First-principles data

monoclinic ordered Hf0.5Zr0.5O2 [P21] | DFT-PBEsol | computed smallest valence-to-conduction band gap at the same k-point 4.194 eV
orthorhombic ordered Ta0.5Nb0.5O2 [Pmmm], at 3 gigapascals | DFT-PBEsol | volume 11.5 Å³/atom